Simulation summary

At the DFT (PBEsol) level, a neutral zinc vacancy (V<sub>Zn</sub>) in Pt<sub>9</sub>Zn<sub>2</sub>In (P4/mmm) (cell size N<sub>atoms</sub> = 24) shows a density of states within about 0.4 eV of the Fermi level of 0.789 states/eV per atom.
At the DFT (r2SCAN) level, a nitrogen-for-oxygen substitution (N<sub>O</sub>) in tetragonal yttrium oxide chloride (P4/nmm) (site fraction 1/8) (remark: doubtful) shows a largest spin moment on one atom of 0.538 μB.
At the SCAN level, a rubidium-for-sodium substitution (Rb<sub>Na</sub>) in NaSeAsS (Cc) (site fraction 1/8) (remark: doubtful: it includes the strain energy of another functional's geometry) shows a substitution energy of 0.23 eV.
At the BEEF-vdW level, a hafnium-for-niobium substitution (Hf<sub>Nb</sub>) (site 2 of 3) in ZrNb<sub>5</sub>C<sub>5</sub> (P-1) (site fraction 1/15) (remark: doubtful: it includes the strain energy of another functional's geometry) shows a substitution energy of -0.54 eV.
At the DFT (r2SCAN) level, a neutral Pd-on-Au antisite (next to 4 Al, 8 Au and 1 Pd) in PdAu3Al (C2/m) (30-atom cell) shows a density of states within about 0.4 eV of the Fermi level of 0.292 states/eV per atom.
According to DFT (PBEsol), a substitutional rhenium impurity in gray tin (tin) (1/32 substitution) has a substitution energy of 3.88 eV.
According to hybrid DFT (HSE06), Ga substituting for Zn (next to 10 Zn) in MgHfZn11 (P-1) (1 in 22) has a substitution energy of 0.30 eV.
According to DFT (r2SCAN), the VB<sub>3</sub> (001) surface (C2/m) (5.5 Å thin film) has a density of states within about 0.2 eV of the Fermi level of 0.167 states/eV per atom.